Computed values

| Formula | Case | Method | Remark | Initial-state ΔBE(O 1s) vs. the O mean in the defect-free film [eV] | Initial-state contribution to the O 1s binding energy shift, referenced to the same atom with no defect present [eV] |
|---|---|---|---|---|---|
| InGaZnO4 in the amorphous phase | O atom (bonded to 1 In and 2 Ga; 3.48 Å from the defect) at an O vacancy (charge +2; the missing O was bonded to 3 In and 1 Zn; nearest metals Zn at 1.7 Å, In at 2.2 Å, In at 2.3 Å, Ga at 3.1 Å and Ga at 3.3 Å) | r²SCAN | not checked against measurements; a learned potential made the glass; includes a lasting rearrangement of the glass; without the cell's charged background, about 0.2 eV higher per unit of positive charge; with the core hole its sign may differ | 0.01 | -0.16 |